{"compound": "SiO₂/Si₀.₇₅Ge₀.₂₅(001) system with the in-plane lattice parameter fixed to that of Si", "system": "O atom (bonded to 2 Si at 1.59 to 1.65 Å with an angle of 164°; 1.6 Å from the defect's centre; 0.4 Å into the amorphous SiO2 from the interface) at a Si dangling bond (backed by two Si and one O) (charge +1; 1.0 Å into the Si0.75Ge0.25 from the interface) in a stack", "method": "HSE06 ΔSCF", "remark": "atoms' shifts narrowly missed their lab check; one small model of the interface; the alloy is an ordered stand-in", "core-level O 1s binding-energy shift (relative to the mean line inside the amorphous SiO2 without the defect) [eV]": -0.14}
{"compound": "low quartz (SiO₂)", "system": "Au atom occupying a Si lattice site, charge -1, atom: O with 1 Si at 1.60 Å and 1 Au at 1.95 Å, 1.9 Å from the defect", "method": "HSE06 ΔSCF on r2SCAN geometries", "remark": "such values missed their lab check", "core-level O 1s binding-energy shift (relative to the perfect crystal) [eV]": -2.46}
{"compound": "amorphous InGaZnO4 of low density (5.24 g/cm³)", "system": "O atom (neighbours Ga at 1.88 Å (which has 3 O), Ga at 1.88 Å (4 O), Zn at 2.08 Å (4 O), Zn at 2.34 Å (4 O); 2.84 Å from the defect) at an O vacancy holding one H (charge +1; as H on metal; the missing O was bonded to 1 In, 1 Ga and 1 Zn; nearest metals Ga at 1.5 Å, Zn at 2.4 Å, In at 3.3 Å, Zn at 3.4 Å and Zn at 3.4 Å)", "method": "HSE06 ΔSCF on r2SCAN geometries", "remark": "not checked against measurements; a learned potential made the glass; without the cell's charged background, about 0.2 eV higher per unit of positive charge", "core-level O 1s binding-energy shift (relative to its element's mean in the defect-free film) [eV]": 0.70}
{"compound": "amorphous Al2O3 between Mo(110) electrodes with 6.2 more O per nm²", "system": "O atom (bonded to 1 Nb at 2.04 Å and 3 Mo at 2.09 to 2.16 Å; bonded to the added Nb; 1.3 Å outside the electrode's outer plane) at Nb on Al's site (2.1 Å into the amorphous Al2O3 from the electrode's outer plane) in a stack", "method": "LAK ΔSCF on r2SCAN geometries", "remark": "atoms' shifts narrowly missed their lab check; one small model of the interface; the stack has a lower, rebuilt form; the shift's zero is unsure by a few tenths of an eV", "core-level O 1s binding-energy shift (relative to the mean line 3 to 5.5 Å from the metal in the amorphous Al2O3 without the defect) [eV]": -1.13}
{"compound": "bilayer of a-HfO₂ on top of a-In₂O₃", "system": "O atom (bonded to 3 In at 2.06 to 2.13 Å; 3.1 Å from the defect's centre; 2.8 Å into the amorphous In2O3 from the interface) at an O vacancy with added NH (charge 0; 1.0 Å into the amorphous In2O3 from the interface) in a stack", "method": "PBEsol ΔSCF on HSE06 geometries", "remark": "atoms' shifts narrowly missed their lab check; one small model of the interface", "core-level O 1s binding-energy shift (relative to the same atom without the defect) [eV]": 0.05, "initial-state part of the O 1s shift (relative to the same atom without the defect) [eV]": 0.07, "final-state (screening) part of the O 1s shift (relative to the same atom without the defect) [eV]": -0.02}
{"compound": "hydroxylated monoclinic HfO2(-111), with 2.3 terminal OH and 2.3 bridging OH per nm²", "system": "O atom (bonded to H and C, and to Hf of the surface; donating an H bond to O) of intact adsorbed CF3COOH, coverage 0.76 per nm²", "method": "PBEsol ΔSCF on r2SCAN+rVV10 geometries", "remark": "not checked against measurements; at best metastable, as a reacted form is lower; a bond of the surface opens", "core-level O 1s binding-energy shift (relative to O bonded to H and C in gaseous CF3COOH) [eV]": -3.69}
{"compound": "bare Cu(111)", "system": "O atom (in CO; bonded to C) of reacted COS (split into CO (on Cu) and S (on Cu)), coverage 1.14 per nm²", "method": "PBEsol ΔSCF on r2SCAN+rVV10 geometries", "remark": "not checked against measurements; other products may be lower", "core-level O 1s binding-energy shift (relative to O bonded to C in gaseous COS, after adding the adsorbate-free surface's work function) [eV]": -4.01}
{"compound": "bare NiSi(010), in the setting Pnma, whose b is the shortest axis", "system": "O atom (in OH; bonded to H, and to Si of the surface; donating an H bond to O) of reacted EtCOOH (split into C3H5O (on Ni and Si) and OH (on Si)), coverage 0.89 per nm²", "method": "PBEsol ΔSCF on r2SCAN+rVV10 geometries", "remark": "not checked against measurements; the thin slab distorts; the surface is metastable, as it has a lower form; other products may be lower", "core-level O 1s binding-energy shift (relative to O bonded to H and C in gaseous EtCOOH, after adding the adsorbate-free surface's work function) [eV]": -4.00}
{"compound": "TiN(001)/a-HfO₂/TiN(001) MIM structure with 5.2 added oxygen atoms per nm²", "system": "O atom (bonded to 1 Al at 1.77 Å and 2 Hf at 2.12 to 2.16 Å; bonded to the added Al; 2.1 Å into the amorphous HfO2 from the electrode's outer plane) at Al on Ti's site (0.9 Å outside the electrode's outer plane) in a stack", "method": "LAK ΔSCF on r2SCAN geometries", "remark": "atoms' shifts narrowly missed their lab check; one small model of the interface; the stack has a lower, rebuilt form; includes a wider rearrangement of the stack; atoms move off their sites; the shift's zero is unsure by a few tenths of an eV", "core-level O 1s binding-energy shift (relative to the mean line 3 to 5.5 Å from the metal in the amorphous HfO2 without the defect) [eV]": 0.08}
{"compound": "amorphous indium gallium zinc oxide with an atomic ratio of In:Ga:Zn = 5:1:3", "system": "O atom (neighbours Zn at 2.05 Å (which has 4 O), In at 2.15 Å (6 O), In at 2.21 Å (5 O), In at 2.27 Å (6 O); 2.4 Å from the defect) at an O vacancy (charge +2; the missing O was bonded to 4 In; nearest metals In at 2.2 Å, In at 2.4 Å, In at 2.4 Å, In at 2.4 Å and Zn at 3.6 Å)", "method": "r2SCAN ΔSCF", "remark": "not checked against measurements; a learned potential made the glass; without the cell's charged background, about 0.2 eV higher per unit of positive charge", "core-level O 1s binding-energy shift (relative to its element's mean in the defect-free film) [eV]": 0.30}
{"compound": "amorphous indium gallium zinc oxide with an atomic ratio of In:Ga:Zn = 1:4:1", "system": "O atom (neighbours Ga at 1.79 Å (which has 4 O), Zn at 2.02 Å (4 O), In at 2.14 Å (5 O); H at 2.22 Å; 2.22 Å from the defect) at interstitial H (charge -1; as H on metal; nearest metals Ga at 1.5 Å, Zn at 1.7 Å, Ga at 2.9 Å, Ga at 3.3 Å and Ga at 3.4 Å)", "method": "LAK ΔSCF on r2SCAN geometries", "remark": "not checked against measurements; a learned potential made the glass; usually not the lowest form at this charge; without the cell's charged background, about 0.2 eV higher per unit of positive charge", "core-level O 1s binding-energy shift (relative to its element's mean in the defect-free film) [eV]": -0.86}
{"compound": "amorphous Ga₂O₃ (a-Ga₂O₃)", "system": "O atom (neighbours Ga at 1.82 Å (which has 4 O), Ga at 1.91 Å (5 O), Ga at 1.93 Å (5 O); 2.64 Å from the defect) at an O vacancy (charge +2; the missing O was bonded to 3 Ga; nearest metals Ga at 2.6 Å, Ga at 2.8 Å, Ga at 2.8 Å, Ga at 3.0 Å and Ga at 3.2 Å)", "method": "HSE06 ΔSCF on r2SCAN geometries", "remark": "not checked against measurements; a learned potential made the glass; without the cell's charged background, about 0.2 eV higher per unit of positive charge", "core-level O 1s binding-energy shift (relative to its element's mean in the defect-free film) [eV]": 0.32}